Calculated properties

[r2SCAN] tetragonal yttrium oxychloride (space group P4/nmm, no. 129), V_{Cl}⁰, supercell size: 24 atoms: net spin moment of the cell = 1 μB, largest spin moment on one atom = 0.066 μB
[vdW-DF-cx] FeCo2Ni2 (space group I4mm), Au substituting for Ni (next to 4 Fe and 8 Ni), 25% Au: density of states within about 0.4 eV of the Fermi level = 1.045 states/eV per atom, spin polarisation near the Fermi level = -54.05 %, net spin moment of the cell = 13.43 μB, largest spin moment on one atom = 2.642 μB
[HSE06] ZnRu₂Y₃ (space group P4/mmm, no. 123), (110) face, d_slab = 7.2 Å: calculated band gap = 0.0 eV
[HSE06] Sn₂Mn₂Cu (space group Pmma, no. 51), Al_{Sn} (6-fold site), 25% Al substitution: density of states within about 0.4 eV of the Fermi level = 0.344 states/eV per atom, spin polarisation near the Fermi level = -18.13 %, net spin moment of the cell = 15.3 μB, largest spin moment on one atom = 4.181 μB
[PBEsol] ZnFeLa₂C (space group P4/mmm, no. 123), Cd_{Zn}, substitution level 1/6 (remark: doubtful): substitution energy = -0.1 eV
[LDA] YNbO₄ (yttrium niobate) (space group P2/c, no. 13), Zr_{Nb}, substitution level 1/4: net spin moment of the cell = 0.945 μB, largest spin moment on one atom = 0.118 μB
[r2SCAN] Bi₂AuAs, (112̄0) slab, slab thickness of about 10 Å, surface indexed in the ordered cell: work function = 4.4 eV
[r2SCAN] Cu₄RbSe₃ (space group P4/mmm, no. 123), Au_{Cu}, substitution level 1/16: lattice constant a = 4.035 Å, lattice constant c = 10.12 Å, mean distance from the doped site to its 9 nearest neighbours = 2.929 Å, change in volume per atom = 2.260 %
[rVV10] TaW₂VS₈ (space group P3m1, no. 156), Vac_{W}⁰ (site 2 of 2), supercell size: 36 atoms: density of states within about 0.4 eV of the Fermi level = 0.338 states/eV per atom, spin polarisation near the Fermi level = -15.76 %, largest spin moment on one atom = 0.822 μB
[HSEsol] Hg2Zn3Te5 (space group R3m), (11-20) surface, 8.8 Å film: ionization potential = 5.6 eV
[HSE06] ScSbSeTe₂, Bi_{Se} in a sheet, substitution level 1/4 (remark: doubtful): work function = 5.4 eV
[MACE-MPA-0 (machine-learned potential)] In₄Ni₃ (space group C2/m, no. 12): bulk modulus = 72 GPa
[LDA] SrLi₂Se₂ (space group P3̄m1, no. 164) (remark: doubtful: it includes the strain energy of another functional's geometry): energy of formation = -1.6 eV per atom
[r2SCAN+SOC] AgBaP (space group P6₃/mmc, no. 194), (112̄0) face, d_slab = 6.6 Å: calculated smallest direct gap = 0.391 eV
[HSEsol] MgRh2BiO6 (space group R3), neutral O vacancy (3-fold site), 40-atom cell (remark: doubtful: the average over energy may be far from the value at the Fermi level itself, and can even change the other way): density of states within about 0.4 eV of the Fermi level = 0.207 states/eV per atom
[HSE06] VTaHfC₂ (space group R3m, no. 160), (112̄0) face, d_slab = 9.3 Å (remark: doubtful: it includes the strain energy of another functional's geometry): surface energy = 3.2 J/m²
[PBEsol] VTaGe (space group P6̄2m, no. 189): density of states within about 0.4 eV of the Fermi level = 0.756 states/eV per atom, spin polarisation near the Fermi level = -13.86 %, shear modulus (Hill average) = 92.18 GPa, Young's modulus (Hill average) = 239.8 GPa, elastic constant C11 = 319.6 GPa, elastic constant C12 = 138.1 GPa
[PBEsol] Ti₃SiO₈ (space group Pm, no. 6), Hf_{Ti} (site 3 of 3), substitution level 1/6: substitution energy = -0.7 eV
[PET-OMat-S (machine-learned potential)] CuPdHfSi₂ (space group I4̄m2, no. 119), (100) face, d_slab = 7.5 Å: surface energy = 1.7 J/m²
[PBEsol] Sn₃CdSe₄ (space group R3̄m, no. 166): lowest optical phonon at the zone centre (negative if imaginary) = 49.81 cm⁻¹
[r2SCAN] Fischer's salt (CoK₃N₆O₁₂), V_{N}⁰, supercell size: 44 atoms: net spin moment of the cell = 1 μB, largest spin moment on one atom = 0.359 μB
[r2SCAN] TiW₃Ta₂C₆ (space group P4mm, no. 99), N_{C} (next to 4 Ta and 2 W), substitution level 1/24: substitution energy = -0.9 eV
[PBEsol] LaBa₃O₄ (space group C2/m, no. 12), V_{O}⁰ (next to 5 Ba and 1 La), supercell size: 32 atoms: density of states within about 0.4 eV of the Fermi level = 0.338 states/eV per atom
[PBEsol] Na₂CsH₂F (space group Immm, no. 71), (010) face, d_slab = 11.5 Å: electron affinity = 0.8 eV